Computed values

NbRhGe in F-43m by r²SCAN → electron effective mass 0.22 m₀
Cd4SnSeTe4 in R3m by r²SCAN → electron effective mass 0.33 m₀
Cu2HgSiS4 in I-42m by LDA → electron effective mass 0.11 m₀
In2PbI3Cl3 in P1 by GGA-PBEsol → electron effective mass 0.88 m₀
Sn2CaSrS4 in P2/m by HSE → electron effective mass 0.28 m₀
GaIn5P4Sb2 in C222 by MS2 (remark: doubtful: the gap is so narrow that the bands may be inverted) → electron effective mass 0.04 m₀
Zn5CaS4Se2 in P3m1 by GGA-PBEsol → electron effective mass 0.17 m₀
Al2BaGe2O8 in P-3 by GGA-PBEsol → electron effective mass 0.45 m₀